Simulation summary

At the LDA level, tetragonal TaRuC₂ [P4/mmm] shows a total magnetic moment per atom of 0.00 μB per atom.